compound	space group	system	theory	remark	⁶¹Ni isotropic hyperfine coupling constant a_iso [MHz]	⁶¹Ni anisotropic hyperfine coupling (A∥ − A_iso)/2 [MHz]
anatase TiO2	I4_1/amd, tetragonal	Ni_Ti defect, charge +1, spin 1/2, about Cs symmetry, nucleus: Ni with 6 O at 1.84 to 1.88 Å, part of the defect, 1.84 Å from the atom with the most spin	PBEsol on HSE06 geometries	transition-metal guests' couplings missed their lab check; a lower, rearranged state exists	17.1	9.50
rutile SnO2	P42/mnm	Ni on Sn's site, charge +1, spin 1/2, about C2v symmetry, nucleus: Ni with 6 O at 1.85 to 1.93 Å, part of the defect, 1.93 Å from the atom with the most spin	r2SCAN on HSE06 geometries	transition-metal guests' couplings missed their lab check	13.6	1.57